Simulation summary

rhombohedral TaSi7C8 in No. 160
functional: r²SCAN+SOC
remark: doubtful: it includes the strain energy of another functional's geometry
energy of formation: -0.25 eV/atom

Rb2PtTe2 in Immm, (100) surface, 10.0 Å film
functional: r²SCAN+SOC
remark: doubtful
work function: 3.28 eV

Pt4S3Se5, sheet
functional: rev-vdW-DF2
remark: doubtful
ionization energy: 5.73 eV

γ-MnO2 in C2/m, (001) surface, 19.6 Å film
functional: hybrid DFT (HSE06)
remark: not the ground state
ionization energy: 8.49 eV

Ba8Sr2Ca in P-1, neutral Sr vacancy, 33-atom cell
functional: HISS
density of states within about 0.4 eV of the Fermi level: 1.323 states/eV per atom

monoclinic ZrICl in No. 12, ultrathin sheet, 2 ML
functional: DFT (LDA)
electron affinity: 3.53 eV

paratellurite (TeO2), lithium substituting for tellurium, 6.25% Li-doped
functional: DFT (r2SCAN)
calculated widest gap near the Fermi level: 1.641 eV
calculated gap between filled and empty levels: 0.550 eV
measured: undoped TeO2 (α, P41212): optical gap = 3.75 eV

MoPt2Si2Ge, slab model of the (010) surface, thickness ≈ 9 Å, indices referred to the ordered cell
functional: DFT (r2SCAN)
density of states within about 0.2 eV of the Fermi level: 0.471 states/eV per atom

rhombohedral Ba6Pt2PdAu in No. 146, copper substituting for platinum (site 1 of 2), substituted fraction x = 1/6
functional: WC
remark: doubtful: it includes the strain energy of another functional's geometry
substitution energy: 1.93 eV

tetragonal Hf2NiAg3 in No. 99
functional: DFT (PBEsol)
energy of formation: -0.16 eV/atom

tetragonal Ir2PtCuAl8 in No. 89
functional: DFT (r2SCAN)
lattice constant a: 5.955 Å
lattice constant c: 5.251 Å

tetragonal La2PtZn3Ga4 in No. 115
functional: DFT (r2SCAN)
density of states within about 0.4 eV of the Fermi level: 0.425 states/eV per atom

orthorhombic AgCoF4 (010) in No. 65, 14.5 Å thick
functional: MACE-MPA-0 (machine-learned potential)
remark: not the ground state
surface energy: 0.08 J/m2

cubic SrYPb6 in No. 225, neutral strontium antisite on the yttrium site, supercell of 32 atoms
functional: DFT (r2SCAN)
density of states within about 0.4 eV of the Fermi level: 0.410 states/eV per atom

cubic PdNiIn2 (110) in No. 225, 6.8 Å thick
functional: MACE-MPA-0 (machine-learned potential)
surface energy: 0.70 J/m2

monoclinic YHOSe (110) in No. 11, 12.5 Å thick
functional: DFT (LDA)
electron affinity: 2.28 eV

wolframite-type MgWO4 in P2/c, Cu substituting for Mg, 1 in 4
functional: hybrid DFT (HSE06)
calculated gap between filled and empty levels: 3.136 eV
net spin moment of the cell: 1 μB
largest spin moment on one atom: 0.810 μB

HgP2 in P43212
functional: HISS
calculated smallest direct gap: 2.285 eV
hole mass (harmonic mean over directions): 0.512 m_e

trigonal Rh3Ge2 in No. 164, silicon substituting for germanium, substituted fraction x = 1/12
functional: DFT (r2SCAN)
lattice constant a: 4.063 Å
lattice constant c: 5.208 Å
mean distance from the doped site to its 8 nearest neighbours: 2.487 Å
change in volume per atom: -0.646 %

hexagonal Co3Si in No. 194, cadmium substituting for cobalt, substituted fraction x = 1/18
functional: MACE-MPA-0 (machine-learned potential)
substitution energy: 2.18 eV

Rh2Co, slab model of the (0001) surface, ~13 Å thick ({111} of the parent cubic lattice)
functional: DFT (PBEsol)
lattice constant a: 2.633 Å
mean distance to the nearest neighbour: 2.541 Å
height between the outermost atoms: 10.37 Å

triclinic Ba3SrLa4N4Se4 in No. 1
functional: DFT (PBEsol)
energy of mixing from BaLaNSe and SrLaNSe in the Pca21 structure: 8.481 meV/atom

Rh2Ge, slab model of the (100) surface, thickness ≈ 11 Å, Ir substituted for the outermost Rh
functional: DFT (r2SCAN)
work function: 4.74 eV

cubic HfV2O7 in No. 205
functional: DD-r²SCANH
calculated widest gap near the Fermi level: 5.312 eV
calculated gap between filled and empty levels: 5.312 eV